First-principles data

| Compound | System | Method | Remark | Integrated IR absorption intensity per cell, polarised along the surface normal [km/mol] |
|---|---|---|---|---|
| α-cristobalite SiO₂(101) slab bearing 4.9 single silanols (≡Si-OH) per square nanometer of surface | band of the Si-O stretch of OH bonded to Al and Si (one mode per cell) at the reacting site before the step Al-O-H* + HfCl4 → Al-O-HfCl3* + HCl (earlier: AlMe3 monomer binds at O-H and loses Me as CH4, then H2O replaces the grafted group's Me with OH, releasing CH4 (twice)), supercell cross-section 1.6 nm² | PBEsol | not checked against measurements; less sure, as it couples to atoms that were held | 13 |
| hydrogen-terminated silicon (100)-(2×1) with one hydrogen atom at each end of every dimer | band of the bend of CH bonded to two C (mixed with the skeletal bend at C bonded to two C and Si; the 8th highest in wavenumber of 9 such; one mode per cell) at the reacting site after the step Si-H* + SiPh(OMe)3 → Si-SiPh(OMe)2* + MeOH, supercell cross-section 1.2 nm² | r2SCAN+rVV10 | not checked against measurements; the product may have lower forms | 2.5 |